[r²SCAN] Ca₄RuO₆ (R-3c), (11-20)-oriented surface: r2SCAN molecular adsorption energy of CH₄ = -0.20 eV